Simulation summary

Formula	Symmetry	Case	Functional	Result
Ba2CoN2	-	(001) film, about 13 Å thick (on the ordered crystal's own axes), with C for the outermost N	DFT-HSE06	calculated minimum direct energy gap 1.172 eV
Li9Sb2As	#71	-	DFT-r2SCAN	heat of formation -0.75 eV per atom
Ca2Ag3Ga4Al	#115	neutral aluminum-on-calcium antisite, 30-atom cell	DFT-PBEsol	N(E) within ~0.4 eV of EF 0.399 states/eV per atom
La2Ni2Sn	#127	(100) surface, 3.7 Å film	r2SCAN+rVV10	work function φ 2.39 eV